Computed values

Mg₂Sc₃AlO₈ (R-3m, No. 166) by PBEsol => lowest optical phonon at the zone centre (negative if imaginary) 132.3 cm⁻¹, mean electronic relative permittivity 3.846, long-wavelength refractive index (mean over directions) 1.961, birefringence (extraordinary less ordinary index) -0.062
BaTa₂O₆ (P-31m, No. 162) by BLYP => lowest optical phonon at the zone centre (negative if imaginary) -31.48 cm⁻¹
γ-MoC, biaxially strained by -1% in the (0001) plane by HSE03 => lowest optical phonon at the zone centre (negative if imaginary) 546.3 cm⁻¹
CsCd₄P₂As (P4/mmm, No. 123) by optB88-vdW => lowest optical phonon at the zone centre (negative if imaginary) 37.51 cm⁻¹
Cs₃RbAu₂P₂ (Pm, No. 6) by PBEsol => lowest optical phonon at the zone centre (negative if imaginary) 32.76 cm⁻¹
BaLaAuGa (F-43m, No. 216) by r2SCAN => lowest optical phonon at the zone centre (negative if imaginary) 48.03 cm⁻¹
VGaF6 (R-3), +2.25% biaxial strain in the (0001) plane, other dimensions held by HSE12s => lowest optical phonon at the zone centre (negative if imaginary) 66.38 cm⁻¹
Zn4SSeTe2 (R3m) by Stillinger-Weber (force field) => lowest optical phonon at the zone centre (negative if imaginary) 48.79 cm⁻¹
ReRh2 (Cmcm), +2% biaxial strain in the (010) plane, other dimensions held by PBEsol => lowest optical phonon at the zone centre (negative if imaginary) 99.61 cm⁻¹
Sr₄MgCdP₂As₂ (Pm, No. 6) by SevenNet-l3i5 (machine-learned potential) => lowest optical phonon at the zone centre (negative if imaginary) 55.96 cm⁻¹
AlScZr₂ (P4mm, No. 99) by PBEsol => lowest optical phonon at the zone centre (negative if imaginary) 102.4 cm⁻¹, resistivity from phonons at 300 K (in the basal plane) 42.63 μΩ cm, resistivity from phonons at 300 K (along c) 93.26 μΩ cm, electron-phonon coupling constant λ 0.670, electrons' mean free path at 300 K 2.620 nm
ordered In₀.₇₅Ga₀.₂₅N (R3m, No. 160) by r2SCAN => lowest optical phonon at the zone centre (negative if imaginary) 62.63 cm⁻¹, mean lattice thermal conductivity at 300 K 49.19 W/(m K), lattice thermal conductivity across the c axis at 300 K 54.07 W/(m K), mean lattice thermal conductivity at 300 K with a single isotope of each element 50.04 W/(m K)
InAlS₃ (Cc, No. 9) by PBEsol => lowest optical phonon at the zone centre (negative if imaginary) 56.35 cm⁻¹
La₃AlS₆ (P3m1, No. 156) by PET-OMAD-S+D3(BJ) (machine-learned potential) => lowest optical phonon at the zone centre (negative if imaginary) 48.99 cm⁻¹
Ba₂MgSbO₆ (Fm-3m, No. 225) by SevenNet-0 (machine-learned potential) => lowest optical phonon at the zone centre (negative if imaginary) 98.80 cm⁻¹
La₂NiSb (Amm2, No. 38) by MACE-MPA-0 (machine-learned potential) => lowest optical phonon at the zone centre (negative if imaginary) 65.80 cm⁻¹